When Ni3N in P6322 is calculated with DFT-PBEsol, the density of states within about 0.2 eV of the Fermi level is 0.559 states/eV per atom.
We ran Stillinger-Weber (force field) on Zn2STe in R3m (-1.5% uniaxial strain along [0001]) and found that its energy relative to the unstrained cell is 1.666 meV/atom and its uniaxial stress, positive in tension is -1.456 GPa.